At the PBE level, Mo4CrNiP6 (C2/m) shows a net magnetic moment μ of 0.0 μB per atom. According to PBEsol, MnFePt6 (P4/mmm) has a net magnetic moment μ of 1.1 μB per atom. According to AM05, a two-dimensional structure of VSeTe has a net magnetic moment μ of 0.3 μB per atom. According to PBEsol, Sc3V3Tl2C2 (P-4m2) (+1% biaxial strain in the (110) plane) has a net magnetic moment μ of 0.3 μB per atom. At the LDA level, Mn3PtN (R-3m) (+3% biaxial strain in the (10-10) plane) shows a net magnetic moment μ of 0.0 μB per atom. According to LDA, Na3FeO4 (Pmn21) (+1.6% biaxial strain in the (001) plane) has a net magnetic moment μ of 0.4 μB per atom. At the WC+U level, MnSbS2Br (C2/m) (spins ferromagnetic) shows a net magnetic moment μ of 1.0 μB per atom. At the PBE level, La2FeAlO6 (R-3) (+1.6% biaxial strain in the (0001) plane) shows a net magnetic moment μ of 0.5 μB per atom. According to BLYP, KLaRu2Se6 (P4/mmm) has a net magnetic moment μ of 0.2 μB per atom. At the PBE level, Co8Ni5B4 (Cmmm) shows a net magnetic moment μ of 0.6 μB per atom. According to LAK, Cu2Co3Ni3 (P4mm) has a net magnetic moment μ of 0.9 μB per atom. At the LDA level, Cs2CoS2 (Ibam) shows a net magnetic moment μ of 0.6 μB per atom. According to PBE+U, GdZn3As3 (Pnma) has a net magnetic moment μ of 1.0 μB per atom. At the LDA (VWN) level, MnBr2 (C2/m) (+1.5% shear strain between [010] and [001]) shows a net magnetic moment μ of 0.0 μB per atom. At the PBEsol level, MnGa2O4 (Fd-3m) (remark: not the ground state) shows a net magnetic moment μ of 0.7 μB per atom. According to PBEsol, GdGaAl2O6 (Cm) (on the lattice of InGaAl2O6) has a net magnetic moment μ of 0.7 μB per atom. According to LDA (VWN), VMnNiSn (F-43m) (at 16 GPa) has a net magnetic moment μ of 0.0 μB per atom. At the PBEsol level, FeCoB2 (P21/m) shows a net magnetic moment μ of 0.3 μB per atom. According to PBEsol, MnFeCo3Ni3 (Pmm2) (on the lattice of MnFePd3Ni3) has a net magnetic moment μ of 1.6 μB per atom. According to PBEsol, KFeSe2 (C2/c) (-0.75% biaxial strain in the (001) plane) has a net magnetic moment μ of 0.0 μB per atom. According to r2SCANh, VI2 (P-3m1) has a net magnetic moment μ of 1.0 μB per atom. At the LDA level, Ba2FeTaO6 (P4/mmm) shows a net magnetic moment μ of 0.3 μB per atom. According to HSE06, YFeO3 (Pm-3m) has a net magnetic moment μ of 1.0 μB per atom. According to PBEsol, CoCu2 (I4/mmm) has a net magnetic moment μ of 0.5 μB per atom. At the PBEsol level, Cu2MnTiS4 (I-42m) (remark: not the ground state) shows a net magnetic moment μ of 0.6 μB per atom. At the BLYP level, PbMnAs2 (R3m) (at 4 GPa) shows a net magnetic moment μ of 0.9 μB per atom. According to PBE, YMn2Ge2C (P4/mmm) (spins alternating (110) planes) has a net magnetic moment μ of 0.0 μB per atom. At the PBEsol level, Mn2PtPd (Pmmm) (+1.2% uniaxial strain along [100]) shows a net magnetic moment μ of 0.0 μB per atom. According to PBE, MnTiAsBi (P3m1) (on the lattice of MnTiAsSb) has a net magnetic moment μ of 0.8 μB per atom. According to r²SCAN, Sr2FeAs2O8 (C2/m) has a net magnetic moment μ of 0.0 μB per atom. At the revPBE level, Co2PtPd (Pmmm) shows a net magnetic moment μ of 1.1 μB per atom. At the LDA level, Cs2MnTe2 (Ibam) (-4.5% uniaxial strain along [010], other dimensions held) shows a net magnetic moment μ of 1.0 μB per atom.